crystal & space group & method & ΔH$_f$ [eV atom⁻¹] & measured \\
\hline
FeCuCs$_2$F$_6$ & Fm-3m & r2SCAN+U & -2.53 & - \\
ZnRb$_4$Sb$_2$ & R-3m & GGA-PBE & -0.43 & - \\
silver gallium selenide (AgGaSe$_2$) & R-3m & GGA-PBE & -0.28 & AgGaSe2 (I-42d): formation enthalpy = -239.4 kJ/mol (298 K, EMF) \\
PaGaRa$_2$O$_6$ & Fm-3m & r²SCAN & -3.11 & - \\
IrMg$_2$BaH$_8$ & P-3m1 & r²SCAN & -0.46 & - \\
Ta$_2$SrRb$_2$O$_7$ & I4/mmm & r²SCAN & -2.98 & - \\
RuSeS & Pca2$_1$ & r²SCAN & -0.59 & - \\
RhMo$_2$Nb & P4$_2$/mmc & r²SCAN & -0.08 & - \\
Zn$_2$CaP$_2$ & P-3m1 & r2SCAN+rVV10 & -0.84 & - \\
ReTaB & P-62m & GGA-PBE & -0.55 & - \\
CsPdCl3 & Pm-3m & r2SCAN+rVV10 & -1.44 & - \\
ZnCN2 & R-3m & r2SCAN+D4 & -0.14 & - \\
thulium hydroxide (Tm(OH)$_3$) & Pna2$_1$ & optB86b-vdW & -2.04 & - \\
LaTeI & Pmmn & r2SCAN+rVV10 & -1.76 & - \\
lutetium(III) selenide (Lu$_2$Se$_3$) & Cmcm & r²SCAN & -2.02 & - \\
CoW$_6$P$_2$ & P-4m2 & r²SCAN & -0.18 & - \\